Calculations on CsAgHg2Si2Te6 (#2) with r2SCAN+rVV10 yield a density of 5.92 g/cc, an energy above the lowest-energy combination of other phases of 27 meV atom⁻¹ and a cohesive energy Ec of 2.81 eV/atom.
With r2SCAN, we obtain for spinel ZnRh2O4 a density of 7.19 g/cc, an energy above the lowest-energy combination of other phases of -38 meV atom⁻¹ and a cohesive energy Ec of 4.51 eV/atom.
Calculations on Lu4Hf2C5 (#164) with r2SCAN yield a density of 10.95 g/cc, an energy above the lowest-energy combination of other phases of 82 meV atom⁻¹, a cohesive energy Ec of 6.82 eV/atom and a D(EF) of 0.43 per eV per atom.
Calculations on Cu6Zn7Al4Se8S8 (#1) with r2SCAN yield a density of 4.60 g/cc, an energy above the lowest-energy combination of other phases of 58 meV atom⁻¹ and a cohesive energy Ec of 3.57 eV/atom.
Calculations on BaSrSiO4 (P3) with r2SCAN yield a density of 4.80 g/cc, an energy above the lowest-energy combination of other phases of 66 meV atom⁻¹ and a cohesive energy Ec of 6.07 eV/atom.
With r2SCAN, we obtain for Hf2ZrGe2C2 (#164) a density of 9.62 g/cc, an energy above the lowest-energy combination of other phases of 252 meV atom⁻¹, a cohesive energy Ec of 6.55 eV/atom and a D(EF) of 0.22 per eV per atom.
Calculations on Ir2VO6 (#136) with r2SCAN yield a density of 9.46 g/cc, an energy above the lowest-energy combination of other phases of 16 meV atom⁻¹, a cohesive energy Ec of 5.50 eV/atom and a D(EF) of 0.33 per eV per atom.
With r2SCAN, we obtain for V4Au2C3 (#164) a density of 10.27 g/cc, an energy above the lowest-energy combination of other phases of 39 meV atom⁻¹ and a D(EF) of 0.51 per eV per atom.
Calculations on Co2TeO6 (#136) with r2SCAN+U yield a density of 6.57 g/cc.
Calculations on AlTa9Se19 (#8) with r2SCAN+D4 yield a density of 5.79 g/cc, an energy above the lowest-energy combination of other phases of 118 meV atom⁻¹ and a D(EF) of 0.32 per eV per atom.
With r2SCAN, we obtain for Y2Pd (#140) a density of 6.15 g/cc, an energy above the lowest-energy combination of other phases of 64 meV atom⁻¹, a cohesive energy Ec of 4.68 eV/atom and a D(EF) of 0.98 per eV per atom.
Calculations on Bi2Hf24Zr11Ge11O96 (P1) with r2SCAN yield a density of 8.42 g/cc.
With r2SCAN, we obtain for CsC8 (#191) a density of 2.96 g/cc, a cohesive energy Ec of 6.92 eV/atom and a D(EF) of 0.214 per eV per atom.
With r2SCAN, we obtain for Pt3Pb3Bi4 (#83) a density of 12.88 g/cc, an energy above the lowest-energy combination of other phases of 76 meV atom⁻¹, a cohesive energy Ec of 3.63 eV/atom and a D(EF) of 0.45 per eV per atom.
With r2SCAN, we obtain for RuPt3 (R-3m) a density of 19.19 g/cc, a cohesive energy Ec of 5.82 eV/atom and a D(EF) of 1.351 per eV per atom.
Calculations on ScCu24Al7 (#221) with r2SCAN yield a density of 7.41 g/cc, an energy above the lowest-energy combination of other phases of 37 meV atom⁻¹, a cohesive energy Ec of 4.01 eV/atom and a D(EF) of 0.35 per eV per atom.
With r2SCAN, we obtain for TlV3S6 (Cm) a density of 4.02 g/cc, an energy above the lowest-energy combination of other phases of 17 meV atom⁻¹, a cohesive energy Ec of 4.40 eV/atom and a D(EF) of 0.31 per eV per atom.
Calculations on Mo3AsTe3 (#176) with r2SCAN+rVV10 yield a density of 7.98 g/cc, an energy above the lowest-energy combination of other phases of 133 meV atom⁻¹, a cohesive energy Ec of 4.26 eV/atom and a D(EF) of 0.43 per eV per atom.
Calculations on Sc6V26C27 (Pm-3m) with r2SCAN yield a density of 5.32 g/cc, an energy above the lowest-energy combination of other phases of 116 meV atom⁻¹, a cohesive energy Ec of 6.50 eV/atom and a D(EF) of 0.49 per eV per atom.
Calculations on Ti9W2O24 (C2) with r2SCAN+rVV10 yield a density of 4.87 g/cc, an energy above the lowest-energy combination of other phases of 34 meV atom⁻¹ and a cohesive energy Ec of 6.80 eV/atom.
Calculations on Hg5Cd12SnSe6S12 (Cm) with r2SCAN+rVV10 yield a density of 5.82 g/cc, an energy above the lowest-energy combination of other phases of 51 meV atom⁻¹ and a cohesive energy Ec of 2.69 eV/atom.
With r2SCAN+rVV10, we obtain for PaO(BO3) (#38) a density of 5.61 g/cc, an energy above the lowest-energy combination of other phases of 46 meV atom⁻¹ and a cohesive energy Ec of 7.39 eV/atom.
With r2SCAN, we obtain for KZr3O2N2 (#194) a density of 5.90 g/cc, an energy above the lowest-energy combination of other phases of 68 meV atom⁻¹, a cohesive energy Ec of 6.46 eV/atom and a D(EF) of 0.38 per eV per atom.
With r2SCAN+rVV10, we obtain for Ba6Al2O9 (#87) a density of 5.74 g/cc, an energy above the lowest-energy combination of other phases of -2 meV atom⁻¹ and a cohesive energy Ec of 5.81 eV/atom.